rubidium hydrogen sulfide (RbHS) [Cmcm, orthorhombic] ((001) plane strained biaxially by +1%) was studied in GGA-PBEsol, where its min. optical phonon freq. at Γ (imag. as negative) equals 46.64 1/cm, its one-third of the trace of the high-frequency dielectric tensor equals 2.963 and its orientationally averaged refractive index in the long-wavelength limit equals 1.721.